PBEsol run on orthorhombic ZnYAl4 in Immm finished: longitudinal speed of sound in a polycrystal = 5.621 km/s, transverse speed of sound in a polycrystal = 3.034 km/s, elastic Debye temperature = 381.6 K
PBEsol run on monoclinic RuSbAs in P21/c finished: bulk modulus = 132 GPa
MS-PBEl run on trigonal CrCdInF6 in P312 finished: net moment = 0.3 μB/atom
PET-OMat-S (machine-learned potential) run on tetragonal Ag2SbAlSe4 in I-4 finished: lowest optical phonon at the zone centre (negative if imaginary) = 18.00 cm⁻¹
PBEsol run on Sr2AuO2Br in R-3m, on the lattice of Ba2AuO2Br finished: lowest optical phonon at the zone centre (negative if imaginary) = 41.35 cm⁻¹, mean electronic relative permittivity = 3.661, long-wavelength refractive index (mean over directions) = 1.913, birefringence (extraordinary less ordinary index) = 0.033
HSE06+D3(BJ) run on monoclinic ZrSnSe4 in P2/m finished: volume = 24 Å³/atom
PBEsol run on Ga2AlB2Sb5 in R3m (remark: without LO-TO splitting) finished: top optical phonon = 562 cm-1
SevenNet-0 (machine-learned potential) run on cubic Ta2NbRu in Fm-3m finished: volume = 17 Å³/atom
r²SCAN run on monoclinic Mn2Fe2PdCo in P2/m finished: density = 8.037 g/cm³, mean distance to the nearest neighbour = 2.586 Å, lattice constant a = 4.691 Å, lattice constant b = 2.685 Å, lattice constant c = 6.349 Å, β of the conventional cell = 90.68 °
HSE06 run on MgCd2STe2 in C2 (remark: doubtful) finished: theoretical smallest direct gap = 1.172 eV, hole mass (harmonic mean over directions) = 0.469 m_e
HSE06 run on monoclinic KInSTe in Cc finished: theoretical smallest direct gap = 2.510 eV
HSE06 run on orthorhombic In2Al2NP3 in Pmm2, uniaxial strain ∥ [010]: +3% finished: theoretical band gap = 0.8 eV
r²SCAN run on tetragonal ZnPbP2 in I-42d, +1% biaxial strain parallel to (001) (remark: without LO-TO splitting) finished: top optical phonon = 328 cm-1
PET-OMat-S (machine-learned potential) run on tetragonal AgIr7 in P4/mmm, under biaxial strain of -1.5% in the (110) plane, other dimensions fixed (remark: without LO-TO splitting) finished: top optical phonon = 212 cm-1
BEEF-vdW run on trigonal Zr3S5Te in P3m1, uniaxial strain ∥ [11-20]: +1.5% finished: density of states within about 0.2 eV of the Fermi level = 0.242 states/eV per atom, energy relative to the unstrained cell = 1.625 meV/atom, uniaxial stress, positive in tension = 1.449 GPa
PET-MAD-S 1.6 (machine-learned potential) run on triclinic AgCuCdSnSeS3 in P1, -3% biaxial strain parallel to (010) finished: energy relative to the unstrained cell = 8.894 meV/atom, mean in-plane stress, positive in tension = -1.960 GPa